Calculated properties

Crystal & System & Method & Remark & ω$_{soft}$ (E ∥ a) [cm-1] & Frequency of the soft mode polarized along b [cm-1] & Soft-mode frequency along the c axis [cm-1] & Soft-mode share of the a-axis lattice permittivity & Relative weight of the soft mode in the phonon part of the permittivity (E ∥ b) & Relative weight of the soft mode in the phonon part of the permittivity (E ∥ c) \\
\hline
TiO$_2$ in its rutile form & (001)-oriented film under -1% epitaxial strain, P42/mnm symmetry, axes of the ideal rutile cell, a ≤ b & r2SCAN+rVV10 & this method missed its lab check; r2SCAN+rVV10 missed a lab check of how strain shifts anatase's soft mode; undoped rutile TiO2 comes out much too soft & 132 & 132 & 124 & 0.97 & 0.97 & 1 \\
anatase TiO$_2$:Nd,F (1 Nd replacing Ti, 1 F replacing O, 8-formula-unit cell) & stress-free Cm phase, most stable arrangement tested, ideal anatase frame with a ≤ b & r2SCAN+rVV10 & this method missed its lab check; the cell is polar, so this may be a frozen ferroelectric's response; its symmetry isn't settled & 142 & 21 & 308 & 0.10 & 0.39 & 0.16 \\